DFT results

| Formula | System | Method | Remark | Result |
|---|---|---|---|---|
| amorphous 1:4:1 indium-gallium-zinc oxide | O atom (neighbours Ga at 1.90 Å (which has 4 O), Zn at 1.99 Å (5 O), Ga at 2.00 Å (3 O); 2.53 Å from the defect) at an O vacancy (charge 0; the missing O was bonded to 3 Ga; nearest metals Ga at 2.2 Å, Ga at 2.3 Å, Ga at 2.3 Å, Zn at 2.8 Å and Ga at 3.1 Å) | r2SCAN with a full core hole | such values missed their lab check; a learned potential made the glass; includes a lasting rearrangement of the glass | chemical shift of the O K absorption edge onset vs. the same atom with the defect absent -1.13 eV; shift of the intensity-weighted mean energy of the O K-edge absorption vs. the same atom with the defect absent -0.35 eV |
| amorphous 1:1:2 indium-gallium-zinc oxide | O atom (neighbours Ga at 1.91 Å (which has 4 O), Zn at 1.94 Å (4 O), Zn at 1.99 Å (3 O), Zn at 2.13 Å (4 O); 2.28 Å from the defect) at an O vacancy (charge +2; the missing O was bonded to 1 Ga and 3 Zn; nearest metals Zn at 2.2 Å, Zn at 2.3 Å, Zn at 2.3 Å, Ga at 2.7 Å and Zn at 3.2 Å) | r2SCAN with half a core hole | such values missed their lab check; a learned potential made the glass | chemical shift of the O K absorption edge onset vs. the same atom with the defect absent -0.26 eV; shift of the intensity-weighted mean energy of the O K-edge absorption vs. the same atom with the defect absent -0.35 eV |
| amorphous Ga-Zn mixed oxide with a molar Ga-to-Zn ratio of 1:5 | O atom (neighbours Zn at 1.95 Å (which has 4 O), Zn at 1.97 Å (4 O), Zn at 1.99 Å (4 O), Zn at 2.01 Å (4 O); 2.16 Å from the defect) at an O vacancy (charge +2; the missing O was bonded to 4 Zn; nearest metals Zn at 2.1 Å, Zn at 2.4 Å, Zn at 2.5 Å, Zn at 2.5 Å and Zn at 3.0 Å) | r2SCAN with a full core hole | such values missed their lab check; a learned potential made the glass | chemical shift of the O K absorption edge onset vs. the same atom with the defect absent 0.09 eV; shift of the intensity-weighted mean energy of the O K-edge absorption vs. the same atom with the defect absent -0.26 eV |
| a-InGaZnO4 (cooling rate 3 K/ps) | O atom (of a hydroxyl; neighbours Ga at 2.03 Å (which has 5 O), In at 2.26 Å (6 O), Zn at 2.38 Å (5 O); H at 0.968 Å; 0.97 Å from the defect) at interstitial H (charge +1; as a hydroxyl; nearest metals Ga at 2.5 Å, Zn at 2.7 Å, Zn at 2.7 Å, In at 2.8 Å and Zn at 2.8 Å) | LAK with a full core hole on r2SCAN geometries | such values missed their lab check; a learned potential made the glass | chemical shift of the O K absorption edge onset vs. the same atom with the defect absent 0.97 eV; shift of the intensity-weighted mean energy of the O K-edge absorption vs. the same atom with the defect absent 0.42 eV |
| amorphous In-Ga mixed oxide with a molar In-to-Ga ratio of 1:5 | O atom (neighbours Ga at 1.86 Å (which has 4 O), Ga at 1.88 Å (4 O), Ga at 1.96 Å (3 O); 2.9 Å from the defect) at an O vacancy (charge 0; the missing O was bonded to 3 Ga; nearest metals Ga at 1.4 Å, Ga at 1.5 Å, Ga at 2.3 Å, Ga at 2.7 Å and Ga at 3.4 Å) | LAK with a full core hole on r2SCAN geometries | such values missed their lab check; a learned potential made the glass; includes a lasting rearrangement of the glass | chemical shift of the O K absorption edge onset vs. the same atom with the defect absent 0.03 eV; shift of the intensity-weighted mean energy of the O K-edge absorption vs. the same atom with the defect absent -0.16 eV |
| amorphous 2:3:1 indium-gallium-zinc oxide | O atom (neighbours Ga at 1.81 Å (which has 4 O), Ga at 1.86 Å (4 O), In at 2.12 Å (6 O); 2.06 Å from the defect) at an O vacancy (charge +2; the missing O was bonded to 1 In and 2 Ga; nearest metals Ga at 2.3 Å, Ga at 2.4 Å, In at 2.6 Å, Zn at 2.8 Å and Ga at 3.1 Å) | r2SCAN with a full core hole | such values missed their lab check; a learned potential made the glass; includes a lasting rearrangement of the glass | chemical shift of the O K absorption edge onset vs. the same atom with the defect absent 0.35 eV; shift of the intensity-weighted mean energy of the O K-edge absorption vs. the same atom with the defect absent -0.16 eV |
| amorphous Ga-Zn mixed oxide with a molar Ga-to-Zn ratio of 2:1 | O atom (of a hydroxyl; neighbours Ga at 1.84 Å (which has 4 O), Ga at 1.92 Å (5 O); H at 0.993 Å; 0.99 Å from the defect) at interstitial H (charge +1; as a hydroxyl; nearest metals Ga at 2.3 Å, Ga at 2.4 Å, Ga at 2.6 Å, Ga at 3.3 Å and Ga at 3.3 Å) | LAK with a full core hole on r2SCAN geometries | such values missed their lab check; a learned potential made the glass | chemical shift of the O K absorption edge onset vs. the same atom with the defect absent 1.25 eV; shift of the intensity-weighted mean energy of the O K-edge absorption vs. the same atom with the defect absent 0.95 eV |
| amorphous 3:1:1 indium-gallium-zinc oxide | O atom (neighbours Ga at 1.84 Å (which has 4 O), Zn at 2.04 Å (5 O), Zn at 2.17 Å (4 O), In at 2.22 Å (4 O); 2.71 Å from the defect) at an O vacancy (charge 0; the missing O was bonded to 2 In and 2 Zn; nearest metals In at 1.6 Å, In at 1.8 Å, Zn at 2.3 Å, Zn at 2.5 Å and Zn at 3.2 Å) | LAK with a full core hole on r2SCAN geometries | such values missed their lab check; a learned potential made the glass; includes a lasting rearrangement of the glass | chemical shift of the O K absorption edge onset vs. the same atom with the defect absent -0.28 eV; shift of the intensity-weighted mean energy of the O K-edge absorption vs. the same atom with the defect absent -0.19 eV |
| amorphous In-Zn mixed oxide with a molar In-to-Zn ratio of 5:1 | O atom (neighbours In at 2.17 Å (which has 6 O), In at 2.19 Å (5 O), In at 2.25 Å (5 O), In at 2.41 Å (6 O); 1.79 Å from the defect) at an O vacancy (charge +2; the missing O was bonded to 4 In; nearest metals In at 2.1 Å, In at 2.2 Å, In at 2.3 Å, In at 2.3 Å and In at 3.4 Å) | r2SCAN with a full core hole | such values missed their lab check; a learned potential made the glass; includes a lasting rearrangement of the glass | chemical shift of the O K absorption edge onset vs. the same atom with the defect absent 0.21 eV; shift of the intensity-weighted mean energy of the O K-edge absorption vs. the same atom with the defect absent -0.52 eV |
| amorphous In-Ga mixed oxide with a molar In-to-Ga ratio of 1:1 | O atom (neighbours Ga at 1.84 Å (which has 4 O), In at 2.08 Å (5 O), In at 2.14 Å (5 O); 3.66 Å from the defect) at an O vacancy (charge +2; the missing O was bonded to 1 In and 2 Ga; nearest metals Ga at 1.7 Å, Ga at 1.8 Å, In at 2.1 Å, Ga at 2.9 Å and Ga at 3.2 Å) | LAK with a full core hole on r2SCAN geometries | such values missed their lab check; a learned potential made the glass; includes a lasting rearrangement of the glass | chemical shift of the O K absorption edge onset vs. the same atom with the defect absent 0.61 eV; shift of the intensity-weighted mean energy of the O K-edge absorption vs. the same atom with the defect absent -0.23 eV |
| amorphous In-Ga mixed oxide with a molar In-to-Ga ratio of 3:1 | O atom (of a hydroxyl; neighbours Ga at 1.94 Å (which has 4 O), In at 2.29 Å (5 O), In at 2.35 Å (6 O); H at 0.978 Å; 0.98 Å from the defect) at interstitial H (charge +1; as a hydroxyl; nearest metals Ga at 2.4 Å, In at 2.6 Å, In at 2.7 Å, In at 3.4 Å and In at 3.6 Å) | r2SCAN with half a core hole | such values missed their lab check; a learned potential made the glass | chemical shift of the O K absorption edge onset vs. the same atom with the defect absent 2.43 eV; shift of the intensity-weighted mean energy of the O K-edge absorption vs. the same atom with the defect absent 1.26 eV |
| amorphous 5:1:6 indium-gallium-zinc oxide | O atom (neighbours Zn at 1.94 Å (which has 4 O), Zn at 1.94 Å (4 O), In at 2.14 Å (6 O); 3.61 Å from the defect) at an O vacancy (charge 0; the missing O was bonded to 1 In and 3 Zn; nearest metals In at 1.8 Å, Zn at 1.9 Å, Zn at 2.1 Å, Zn at 2.7 Å and Zn at 3.7 Å) | r2SCAN with half a core hole | such values missed their lab check; a learned potential made the glass | chemical shift of the O K absorption edge onset vs. the same atom with the defect absent -0.07 eV; shift of the intensity-weighted mean energy of the O K-edge absorption vs. the same atom with the defect absent 0.35 eV |
| amorphous In-Zn oxide (In:Zn = 1:1) | O atom (neighbours Zn at 2.02 Å (which has 4 O), In at 2.12 Å (5 O), In at 2.16 Å (5 O), Zn at 2.26 Å (4 O); 1.61 Å from the defect) at an O vacancy (charge +2; the missing O was bonded to 2 In and 2 Zn; nearest metals Zn at 2.1 Å, Zn at 2.2 Å, In at 2.3 Å, In at 2.8 Å and In at 3.3 Å) | LAK with a full core hole on r2SCAN geometries | such values missed their lab check; a learned potential made the glass | chemical shift of the O K absorption edge onset vs. the same atom with the defect absent 0.05 eV; shift of the intensity-weighted mean energy of the O K-edge absorption vs. the same atom with the defect absent -0.34 eV |
| amorphous In-Zn mixed oxide with a molar In-to-Zn ratio of 1:2 | O atom (of a hydroxyl; neighbours Zn at 2.04 Å (which has 4 O), In at 2.16 Å (6 O), Zn at 2.20 Å (5 O); H at 0.974 Å; 0.97 Å from the defect) at interstitial H (charge +1; as a hydroxyl; nearest metals Zn at 2.4 Å, Zn at 2.5 Å, Zn at 2.5 Å, In at 2.6 Å and Zn at 2.6 Å) | LAK with a full core hole on r2SCAN geometries | such values missed their lab check; a learned potential made the glass | chemical shift of the O K absorption edge onset vs. the same atom with the defect absent 2.11 eV; shift of the intensity-weighted mean energy of the O K-edge absorption vs. the same atom with the defect absent 0.96 eV |
| amorphous In-Ga-Zn oxide (In:Ga:Zn = 2:1:1) | O atom (of a hydroxyl; neighbours Zn at 2.10 Å (which has 4 O), In at 2.21 Å (5 O), In at 2.28 Å (5 O); H at 1.007 Å; 1.01 Å from the defect) at interstitial H (charge +1; as a hydroxyl; nearest metals Ga at 2.5 Å, Zn at 2.6 Å, In at 2.7 Å, Zn at 2.8 Å and In at 3.0 Å) | LAK with a full core hole on r2SCAN geometries | such values missed their lab check; a learned potential made the glass; includes a lasting rearrangement of the glass | chemical shift of the O K absorption edge onset vs. the same atom with the defect absent 1.07 eV; shift of the intensity-weighted mean energy of the O K-edge absorption vs. the same atom with the defect absent 1.05 eV |
| amorphous In-Ga oxide (In:Ga = 1:2) | O atom (of those within 4 Å) whose 1s level changes most at an O vacancy (charge 0) | r2SCAN with a full core hole | such values missed their lab check; a learned potential made the glass; some sites may ionize in a larger cell; some sites include a lasting rearrangement of the glass | shift of the O K-edge absorption threshold with respect to the same atom in the absence of the defect, maximum across 33 sites 0.63 eV; O K-edge onset shift std. dev. (1σ, 33 sites) 0.36 eV; mean change in the O K-edge absorption threshold of each atom on introducing the defect, over the 4 O atoms bonded to 3 Ga -0.14 eV; O K-edge onset shift relative to the same atom without the defect, averaged over the 9 sites bonded to 2 In and 1 Ga -0.39 eV; O K-edge onset shift relative to the same atom without the defect, averaged over the 3 sites bonded to 2 In and 2 Ga -0.01 eV; O K-edge onset shift relative to the same atom without the defect, averaged over the 14 sites bonded to 1 In and 2 Ga -0.20 eV |
| amorphous In-Ga-Zn oxide (In:Ga:Zn = 2:2:1) | O atom (of a hydroxyl; neighbours Ga at 1.93 Å (which has 4 O), Zn at 2.05 Å (4 O), In at 2.24 Å (6 O); H at 0.980 Å; 0.98 Å from the defect) at interstitial H (charge +1; as a hydroxyl; nearest metals Ga at 2.4 Å, Zn at 2.6 Å, In at 2.7 Å, Ga at 2.8 Å and In at 2.9 Å) | LAK with a full core hole on r2SCAN geometries | such values missed their lab check; a learned potential made the glass | chemical shift of the O K absorption edge onset vs. the same atom with the defect absent 2.61 eV; shift of the intensity-weighted mean energy of the O K-edge absorption vs. the same atom with the defect absent 0.97 eV |